Calculated properties

| formula | symmetry | system | functional | remark | result |
|---|---|---|---|---|---|
| Mg4Ag3Au | Im-3m | Cd substitutional on Mg, site fraction 1/16 | DFT-PBEsol | doubtful | density of states within about 0.4 eV of the Fermi level 0.316 states/eV per atom |
| 1T-iridium ditelluride | - | 2D sheet, 3-layer stack | PBE+D3(BJ) | - | density of states within about 0.2 eV of the Fermi level 0.667 states/eV per atom |
| Cu2GaBi(11-20) surface | P-6m2 | 4.1 Å thick layer | SevenNet-l3i5 (machine-learned potential) | - | surface energy 0.39 J/m2 |
| HgZnSeTe | P3m1 | (11-20) surface, 8.6 Å film | DFT-HSE06 | - | ionization potential 5.94 eV |
| ordered Ge0.5Si0.5O2(110) surface | C2221 | 5.1 Å thick layer | HSE06@PBE | - | calculated smallest direct gap 6.176 eV |
| Ag2GaAlO4 | P-3m1 | Si substituting for Al, 1 in 4 | mBJ | - | calculated widest gap near the Fermi level 1.511 eV; calculated gap between filled and empty levels 0.000 eV |
| LiNiSSe | P3m1 | - | PBE+rVV10L | - | density of states within about 0.2 eV of the Fermi level 0.651 states/eV per atom |
| SnS2 | Fd-3m | (001) surface, 10.4 Å film | PBE+D3 | doubtful: it includes the strain energy of another functional's geometry | surface energy 0.46 J/m2 |
| V2CN(110) surface | P4/mmm | 6.2 Å thick layer | DFT-PBEsol | - | work function 4.08 eV |
| Sn3Se2S4 | P-1 | 2D sheet, 1-layer | PBE+D3(BJ) | - | ionization potential 6.44 eV |
| ordered Hf0.5Zr0.5O2(110) surface | I41/a | 7.1 Å thick layer | PBE0@PBE | - | calculated band gap 6.31 eV |
| SC16 gallium arsenide | Pa-3 | neutral As vacancy, 32-atom supercell | DFT-PBE | - | mean outward shift of the defect site's first shell of neighbours -0.170 Å; largest shift of a host atom 0.835 Å |